DFT results

Q: What does DFT (PBEsol) give for diffusion of interstitial Ta in hexagonal lanthana in P3̄m1 (path: the lowest for long-range travel within one plane, charge +2) (remark: a rival form or path lies close; not checked against measurements)?
A: The migration volume ΔV_m = ∂E_m/∂P is 15.9 Å3.

Task: estimate the r2SCAN+rVV10 result for P42/nmc-phase Hf₀.₇₅Zr₀.₂₅O₂ whose cation sites are 6.25% Mg and whose O sites are 3.12% vacant, the vacancies compensating the dopant (stress-free, one quasi-random Hf23Zr7Mg2O62 cell) (remark: this method missed its lab check; the tetragonal cell is distorted, and is tetragonal only on average).
Answer: total energy relative to the ferroelectric orthorhombic phase (Pca21) 6.2 meV per formula unit

Task: estimate the DFT (PBEsol) result for adsorbed N* on the (110) facet of W (tungsten) in Im3̄m (unreconstructed, with the step along [1-11], on the vicinal (5 4 -1) surface with terraces 11.6 Å wide, one N per 8.2 Å of step, with N at the step, bonded to 2 W of the step's edge) (remark: not checked against measurements; on a coarse k-mesh; may be a saddle).
Answer: relative energy ΔE with respect to the preferred site at the step 0.36 eV

Q: What does rev-vdW-DF2 give for the band of the antisymmetric Mo-O stretch of O bonded to two Al and Mo (mixed with the skeletal bend at Al bonded to six O; 2 modes per cell) at the reacting site after the step O-H* + (O)2MoF4* → (O)3MoF3* + HF (earlier: MoF6 binds at O-H and loses F as HF, then the grafted group loses F as HF to another O-H) on hydroxylated α-Al₂O₃(0001) surface with 15.3 bridging OH groups per nm² (1.4 nm² cell) (remark: not checked against measurements; the product may have lower forms; less sure, as it couples to atoms that were held)?
A: The infrared band strength per cell for out-of-plane polarisation is 5.0 km/mol.